Compound, System, Theory, Remark, Result
amorphous Al₂O₃ with 7.2 OH/nm², "reaction O-H* + MoO2Cl2 → O-MoO2Cl* + HCl at a full inhibitor layer of phenol (bound by phenol + OH* → C6H5O* + H2O; 3.6 per nm²), less one molecule per cell,, supercell area of 1.11 nm²", r2SCAN+rVV10, one patch of a glass that a learned potential made; the slab has a lower form, Bader charge of the reacting O atom at the transition state -1.29 e; Bader charge of the reacting H atom at the transition state 0.47 e; Bader charge of the reacting Mo atom at the transition state 2.60 e; Bader charge of the reacting Cl atom at the transition state -0.47 e
low-cristobalite SiO₂(101) with 4.9 single silanol groups per square nanometre, "reaction O-AlMe2* + NH3 → O-AlMe(NH2)* + CH4 (co-reactant's ligand exchange; following O-H* + AlMe3 → O-AlMe2* + CH4; the grafted Al is bonded to one O and one OH of the surface), surface supercell of 1.63 nm²", r2SCAN+rVV10, -, Bader charge of the reacting O atom at the transition state -1.55 e; Bader charge of the reacting Al atom at the transition state 2.49 e; Bader charge of the reacting C atom at the transition state -0.65 e; Bader charge of the reacting N atom at the transition state -1.34 e
"hydroxylated HfO₂ (monoclinic) (001), 7.6 bridging OH/nm^2", "reaction O-H* + SiMe3(NMe2) → O-SiMe3* + HNMe2 (first ligand exchange), surface supercell of 1.06 nm²", r2SCAN+rVV10, -, Bader charge of the reacting O atom at the transition state -1.40 e; Bader charge of the reacting H atom at the transition state 0.44 e; Bader charge of the reacting Si atom at the transition state 2.99 e; Bader charge of the reacting N atom at the transition state -1.29 e